Task: estimate the r²SCAN+rVV10 result for tetragonal calcium manganese carbide CaMnC in P4/nmm, tetragonal.
Answer: bulk modulus B 72 GPa

Task: estimate the r²SCAN+rVV10 result for the monoclinic C2HN7O6(120) surface in P2_1/c, monoclinic.
Answer: surface energy 0.22 J m⁻²

Task: estimate the the study of adsorption in HSE06 (starting from r²SCAN's structures) result for the (11-20) surface of MgZnO2 in P3m1 (remark: at this coverage).
Answer: E_ads(H) from HSE06 0.73 eV

Task: estimate the r2SCAN result for the orthorhombic intermetallic Mn3Fe(010) surface in Immm, orthorhombic.
Answer: surface energy 2.08 J m⁻²

Q: What does GW (G₀W₀@r²SCAN) give for tetragonal AlAgGeSe4 in I-4, tetragonal (start: r²SCAN)?
A: The theoretical E_gap is 2.62 eV.
As measured, AlAgGeSe4 (phase not stated) has a band gap of 2.02 eV.

Task: estimate the r²SCAN+rVV10 result for orthorhombic Eu in Cmme, orthorhombic.
Answer: magnetic moment per atom 0.00 μ_B/atom

Task: estimate the r2SCAN result for YRuRh3Ge6 in Cmm2 (no spin).
Answer: E_form -0.59 eV/atom

Q: What does r2SCAN give for Ir2HfSi in Cmcm?
A: The volume is 15.3 Å³/atom.

Q: What does r2SCAN give for orthorhombic intermetallic Tb2Ir2Hg in Immm, orthorhombic?
A: The E_form is -0.78 eV/atom.

Task: estimate the HSE06 result for SnGe2Si in I-42d.
Answer: volume 24.7 Å³/atom

Task: estimate the r2SCAN result for tetragonal strontium iridium silicide SrIr2Si2 in I4/mmm, tetragonal.
Answer: crystal density 9.84 g/cm^3, E_compound − E_competing phases -122 meV per atom, cohesive energy per atom 6.03 eV/atom and density of states at the Fermi energy 0.24 per eV per atom

Q: What does a fit to the RPA's screening (on r²SCAN's bands) give for Ca2ScGaO5 in Ima2?
A: The range-separation parameter is 1.41 Å⁻¹.

Q: What does r2SCAN give for orthorhombic titanium zinc nitride Ti3ZnN in Cmcm, orthorhombic?
A: The lowest E_f (antisite pair) is 3.16 eV.

Q: What does r²SCAN+U give for VSiO3 in C2/c?
A: The shear modulus G is 79 GPa and the Young's modulus E is 202 GPa.

Task: estimate the r2SCAN result for tetragonal uranium rhenium silicide U2Re3Si5 in P4/mnc, tetragonal.
Answer: largest site-resolved magnetic moment 2.03 Bohr magnetons, volume magnetization μ0M 0.00 T, abs(P(EF)) 0.00 % and E(lowest non-FM order) − E(FM) -10 meV per magnetic atom

Q: What does r2SCAN give for rock salt CdS?
A: The E_form is -0.73 eV/atom.
Measurements on CdS (hexagonal, P63mc) find a formation enthalpy of -161.9 kJ/mol.

Q: What does HSEsol give for MgZn2O3 in Cmc21?
A: The volume is 11.6 Å³/atom.

Task: estimate the r2SCAN result for the (001) surface of Fe2MnAl in I4/mmm.
Answer: surface energy 2.26 J m⁻²

Task: estimate the the study of adsorption in HSE06 (starting from r²SCAN's structures) result for the (310) surface of YZr4N4 in I4/m.
Answer: E_ads(O) from HSE06 -3.06 eV

Task: estimate the r²SCAN+rVV10 result for monoclinic ZnSn7S8C8N8F8 in Cm, monoclinic.
Answer: magnetic moment per atom 0.00 μ_B/atom

Task: estimate the HSE06 (on a learned potential's structures, which DFT didn't relax again where its forces were small, with any size correction from that potential's own relaxations, and in HSE06's lattice) result for huebnerite WMnO4.
Answer: HSE06 diffusion barrier for interstitial copper along the most favourable path 0.211 eV

Task: estimate the r²SCAN, without spin-orbit coupling, over all directions result for hexagonal rubidium scandium oxide RbScO2 in P6_3/mmc, hexagonal.
Answer: CBM effective mass 0.69 m0

Q: What does r2SCAN give for tetragonal strontium indium tantalum oxide Sr2InTaO6 in I4/m, tetragonal?
A: The E_form is -2.97 eV/atom.

Q: What does HSE06 give for tetragonal silver magnesium tin selenide Ag2MgSnSe4 in I-4, tetragonal?
A: The theoretical E_gap is 1.30 eV.

Task: estimate the r2SCAN result for the (10-11) surface of TbAl2Si2 in P-3m1.
Answer: surface energy 0.87 J m⁻²

Q: What does PBE0 give for Pb8MnGe7F48 in P-1 (remark: the magnetic order is undecided)?
A: The magnetic moment per atom is 0.05 μ_B/atom.

Task: estimate the DD-r²SCANH with spin-orbit coupling result for CsTaWO6 in Imma.
Answer: smallest vertical gap relative to the band gap Eg, both from DD-r2SCANH 0.15 eV

Q: What does r²SCAN+rVV10 give for monoclinic SiBr2F2 in C2/c, monoclinic?
A: The magnetic moment per atom is 0.00 μ_B/atom.

Q: What does r²SCANh give for tetragonal SnZn7Ba8As8F8 in I-4m2, tetragonal?
A: The volume is 22.0 Å³/atom.

Task: estimate the rev-vdW-DF2 result for 2H-NbSe2 in P63/mmc.
Answer: E_form -0.86 eV/atom

Q: What does r2SCAN give for tetragonal intermetallic MnFeGa2 in P4/mmm, tetragonal?
A: The E_form is -0.16 eV/atom.

Q: What does HSE06 give for orthorhombic potassium tin selenide K4SnSe4 in Pnma, orthorhombic?
A: The theoretical minimum direct band gap is 2.67 eV.